First-principles data

Li on Ga's site next to interstitial H in wurtzite GaN [P63mc] (charge +1, spin 1, about Cs symmetry, nucleus: Ga with 4 N at 1.93 to 1.95 Å, 1.95 Å from the atom with the most spin, mean of 2 alike, the lower in isotropic coupling's size of 2 such) was studied in HSE06 hybrid DFT, where its ⁶⁹Ga nuclear quadrupole coupling eQV_zz/h equals 14.1 MHz, its asymmetry parameter η equals 0.38, its Voronoi spin population of the atom equals -0.008 electrons, its atomic s spin population ρs (PAW sphere) equals -0.006 electrons, its p-orbital spin population in the atom's PAW sphere equals -0.012 electrons and its d-orbital spin population in the atom's PAW sphere equals 0.009 electrons.
Within r2SCAN meta-GGA, an O atom (bonded to 2 Ga and 1 Zn; 2.05 Å from the defect) at an O vacancy (charge +2; the missing O was bonded to 2 Ga and 1 Zn; nearest metals Ga at 1.8 Å, Zn at 2.3 Å, Ga at 2.4 Å, Ga at 3.1 Å and Ga at 3.1 Å) in Ga-Zn-O in the amorphous phase (Ga:Zn at. ratio 2:1) (remark: such values missed their lab check; a learned potential made the glass) is found to have an oxygen-17 quadrupolar coupling C_Q of 5.48 MHz and an electric field gradient asymmetry parameter of 0.42.
AlEt3 adsorbed on bare monoclinic HfO2(001) (intact molecule, surface coverage 0.95 nm^-2) was studied in r2SCAN+rVV10 (remark: the surface is metastable, as it has a lower form; at best metastable, as a reacted form is lower in r2SCAN+rVV10), where its shortest interfacial C-Hf bond, adsorbate C to substrate Hf equals 2.48 Å, its shortest interfacial H-Hf bond, adsorbate H to substrate Hf equals 2.32 Å, its shortest interfacial Al-O bond, adsorbate Al to substrate O equals 1.79 Å, its largest Δr(Al–C) upon adsorption equals 0.146 Å and its largest Δr(C–H) upon adsorption equals 0.024 Å.
Within HSE06-D3(BJ)//r2SCAN+rVV10 with a CCSD(T) cluster correction, the etch step (*C)3CH + HF(g) → (*C)2CHF + *CH (HF breaking the C-C back bond) on H-saturated diamond(111) with every topmost C atom capped by one H (A_cell = 0.88 nm²) (remark: r2SCAN+rVV10 missed its lab check on barriers) is found to have an activation energy from the adsorbed state of 5.89 eV, a transition-state energy relative to the separated reactants of 5.81 eV and a backward activation energy Ea,b of 0.66 eV.
atomic I adsorbed on Co/Si-terminated CoSi(100) precovered with 8.5 Cl per nm² (1.17 nm² cell) was studied in rev-vdW-DF2 (remark: the surface itself rearranges; the layer rearranges into a higher form than its reference, and a lower one may exist), where its net Bader charge of the adsorbate equals -0.07 e, its work-function difference between the surface with and without the adsorbate equals -0.08 eV and its highest adsorbate normal-mode frequency (harmonic approximation) equals 122 cm⁻¹.
Iron on the zinc site at the undissociated screw dislocation in ZnSe [F4̄3m, No. 216] (b = 1/2⟨110⟩, u = ⟨110⟩, minimum-energy core found, linear defect density of one per 16.0 Å) was studied in r2SCAN meta-GGA (remark: this method missed its lab check in Si), where its defect–dislocation interaction energy, attraction counted as positive, Fermi energy 0.12 eV above the valence band edge equals 0.30 eV and its defect–dislocation interaction energy, attraction counted as positive, Fermi energy 1.77 eV above the valence band edge equals 0.18 eV.
The (Nᵢ–B_Al) defect complex in wurtzite AlN [P6₃mc, No. 186] (charge +2, spin 1/2, about Cs symmetry, nucleus: N with 1 B at 1.47 Å and 3 Al at 1.91 to 2.05 Å, 2.38 Å from the atom with the most spin, mean of 2 alike) was studied in HSE06 hybrid DFT, where its p-orbital spin population in the atom's PAW sphere equals 0.020 electrons.
Within r2SCAN ΔSCF on r2SCAN+rVV10 geometries, an I atom (bonded to Ti, and to 2 Mo of the surface; one of 2 alike) of intact adsorbed TiI4 on bare Mo(110) (coverage 0.89 per nm²) (remark: its lab check passed, but had no case like this; partly dissociated, with a bond stretched by over 18%; at best metastable, as a reacted form is lower) is found to have a BE(I 3d5/2) relative to the Fermi edge with single-line experimental calibration of 620.22 eV.
Within DD-PBE0 on HSE06 geometries, Se on C's site in 4H-SiC [P63mc] (4H polytype, charge +1, spin 1/2, on the hexagonal site of C, about Cs symmetry, nucleus: C with 4 Si at 1.84 to 1.89 Å, 1.84 Å from the atom with the most spin) is found to have a carbon-13 contact hyperfine coupling of 49.4 MHz, a ¹³C anisotropic hyperfine parameter b (A∥ = a + 2b) of 0.86 MHz and a Voronoi spin population of the atom of 0.028 electrons.
the gas-phase protolysis Ir(CH2CHCHCH2)Cp + HCl → Ir(CH2CHCHCH2)Cl + CpH was studied in ωB97M-V//ωB97X-D3(BJ), where its Eckart tunneling correction factor for the highest transition state at 100 °C equals 1, its Eckart tunneling correction factor for the highest transition state at 200 °C equals 1, its Eckart tunneling correction factor for the highest transition state at 300 °C equals 1 and its Eckart tunneling correction factor for the highest transition state at 400 °C equals 1.
Cl_i in amorphous InGaZnO₄ with a low mass density of 5.53 g/cm³ (averaged across sites) was studied in DD-PBE0 (remark: a learned potential made the glass; not checked against measurements; a lower hop is often missed; one hop doesn't show how mobile it is), where its lowest single-hop migration barrier of Cl, charge -1 equals 1.02 eV.
4-layer GaSe with AbbA BccB CbbC BaaB stacking (stacking order: bottom → top, anions: uppercase) was studied in rev-vdW-DF2 (remark: not checked against measurements), where its lattice constant a (taken from the isolated layer and kept fixed) equals 3.783 Å, its potential step ΔV (upper minus lower vacuum) equals -48.6 mV and its 2D electric polarization along the upward surface normal equals -0.430 pC/m.
Within r2SCAN+rVV10, the reaction Ga-O + H2S → Ga-SH + H-O of one molecule with one Ga-O bond in Ga₂O₃ (amorphous) (product structure, from one representative bond of length 2.01 Å between the attacked Ga (bound to 6 O) and the departing O (bound to 3 Ga, at 107° and 131° to the bond)) (remark: a learned potential made the glass; other bonds change too) is found to have an atoms-in-molecules (AIM) charge on the Ga undergoing attack of 1.88 e, a q_Bader(leaving O) of -1.27 e, a net atomic charge of the molecule's S from Bader analysis of -0.42 e and a QTAIM charge of the transferred H atom of 0.60 e.
Within rev-vdW-DF2, an ordered monolayer of the thiol C6HF5S (R-SH → RS* + ½ H2, R = pentafluorophenyl) on clean Ni(111) (Γ = 3.85 molecules nm⁻², 2/cell) (remark: this kind of calculation missed its lab check; such tilts were far too large) is found to have an average tail tilt angle from the surface normal of 15 deg.
Within r2SCAN meta-GGA, one impact of a neutral 25 eV Kr atom on H/Si(100)-(2×1) (two H per dimer, one on each atom) (normal incidence aimed 1.92 Å from one Si and 0.14 Å from another, these lying 1.2 Å and 2.5 Å below the top respectively, slab at 0 K) (remark: not checked against measurements; the slab is thin for this impact; not converged with the k-mesh; a longer run might end differently; one trajectory, not a mean) is found to have a net energy change after the Kr impact: relaxed slab with the Kr plus whatever left it at rest, minus pristine slab plus free Kr of 10.01 eV.
Within r2SCAN-D4/SMD//B3LYP-D4, the aqueous scission of the molybdenum–oxygen bond in MoO₂(OH)-OMoO₂OH (a molecular model for MoO₃) by HF in the presence of H₃O⁺ (3 additional explicit water molecules, 1 M pre-associated etchant, alternative to the lowest pathway found, incoming group binds to the metal first) (remark: this method missed its lab check; the metal has fewer neighbors than in many solids, so may react far more easily than its film; the metal may hold too few waters; ωB97M-V's barriers on metals are below measured ones; forms with a further bridge, which can be much lower, were left out) is found to have an activation free energy at 25 °C (largest rise from the reactants or any earlier minimum) of 37.5 kJ mol⁻¹.